First-principles data

Compound	Space group	Theory	Result
coronene (C$_{24}$H$_{12}$)	-	r²SCAN+rVV10	average net Bader charge per C atom -0.02 e; average net Bader charge per H atom 0.05 e
monoclinic GaRh$_6$V$_3$	P2$_1$/m	r²SCAN	average net Bader charge per V atom 1.19 e; average net Bader charge per Rh atom -0.68 e; average net Bader charge per Ga atom 0.54 e
monoclinic AgPtTe$_4$	P2/m	r²SCAN+rVV10	average net Bader charge per Ag atom 0.11 e; average net Bader charge per Pt atom -0.45 e; average net Bader charge per Te atom 0.08 e
monoclinic Ba$_2$O$_7$PV	Cm	r²SCAN	average net Bader charge per Ba atom 1.69 e; average net Bader charge per V atom 2.26 e; average net Bader charge per P atom 3.86 e; average net Bader charge per O atom -1.36 e
monoclinic Ag$_3$Ba$_6$Ni	P2$_1$/c	r²SCAN	average net Bader charge per Ba atom 0.98 e; average net Bader charge per Ni atom -1.56 e; average net Bader charge per Ag atom -1.43 e
monoclinic As$_3$C$_3$Cr$_4$Ta$_2$	C2/c	r²SCAN	average net Bader charge per Ta atom 1.79 e; average net Bader charge per Cr atom 1.15 e; average net Bader charge per C atom -1.75 e; average net Bader charge per As atom -0.97 e
Au2P3	C2/m	r²SCAN	average net Bader charge per Au atom -0.07 e; average net Bader charge per P atom 0.05 e
hexagonal Cr$_3$SiTa$_2$	P6$_3$/mmc	r²SCAN	average net Bader charge per Ta atom 0.77 e; average net Bader charge per Cr atom -0.14 e; average net Bader charge per Si atom -1.13 e
monoclinic In$_2$Pt$_4$Y$_3$	C2/m	r²SCAN	average net Bader charge per Y atom 1.78 e; average net Bader charge per Pt atom -1.51 e; average net Bader charge per In atom 0.35 e
Zr4Ni2Al5	P2/m	r²SCAN	average net Bader charge per Zr atom 1.27 e; average net Bader charge per Ni atom -1.62 e; average net Bader charge per Al atom -0.37 e
orthorhombic B$_2$Ga$_2$O$_7$Sr	Cmcm	r²SCAN	average net Bader charge per Sr atom 1.69 e; average net Bader charge per Ga atom 1.97 e; average net Bader charge per B atom 2.42 e; average net Bader charge per O atom -1.50 e
orthorhombic BaCu$_2$S$_2$	-	r²SCAN	average net Bader charge per Ba atom 1.40 e; average net Bader charge per Cu atom 0.41 e; average net Bader charge per S atom -1.11 e